First-principles data

copper zinc silicon selenide (I-42m), at 600 K by DFT-r2SCAN → frequency below which phonons contribute 50% of κL 30 cm^-1, frequency below which phonons contribute 90% of κL 75 cm^-1
Mn2Ga5 (P4/mbm) by DFT-r2SCAN → vibrational Helmholtz energy A_vib at 50 K 30 meV per atom, vibrational Helmholtz energy A_vib at 100 K 26 meV per atom, vibrational Helmholtz energy A_vib at 200 K 7 meV per atom, vibrational Helmholtz energy A_vib at 298 K -22 meV per atom, vibrational Helmholtz energy A_vib at 600 K -157 meV per atom, vibrational Helmholtz energy A_vib at 1000 K -394 meV per atom
CaV2O4 (P21/c) by r2SCAN+U (remark: without LO-TO splitting) → top zone-centre optical mode 680 cm^-1
Sr2TiO(PO4)2 (Cc), at 300 K by DFT-r2SCAN → κL along a 2.4 W/mK, κph ∥ b 1.6 W/mK, κ_lat (c axis) 2.3 W/mK
CuTi2O5 (C2/c), at 600 K by DFT-r2SCAN → phonon thermal conductivity (κph) 3.2 W/mK, lattice thermal conductivity κl in the absence of isotopic disorder 3.2 W/mK, lattice thermal conductivity at a grain size of 100 nm 2.9 W/mK, lattice component of thermal diffusivity 0.88 mm²/s, isochoric heat capacity Cv 3.63 MJ/(m³ K), Cv-weighted anharmonic phonon linewidth as % of frequency 6.8
strontium zinc tungstate (P21/c), negative charge carriers (e⁻) by HSE06 + spin-orbit coupling → thermoelectric power (TEP) at 300 K with doping of 1e+18 per cubic centimetre -681 μV K⁻¹, thermoelectric power (TEP) at 300 K with doping of 1e+19 per cubic centimetre -483 μV K⁻¹, thermoelectric power (TEP) at 300 K with doping of 1e+20 per cubic centimetre -295 μV K⁻¹, thermoelectric power (TEP) at 300 K with doping of 1e+21 per cubic centimetre -141 μV K⁻¹
MgHg3Te4 (I-42m) by r2SCAN and r2SCAN+rVV10 → low-frequency dielectric constant 18
Hg3H2As2O8 (C2/c) by r2SCAN and r2SCAN+rVV10 → highest polar LO phonon frequency 2605 cm^-1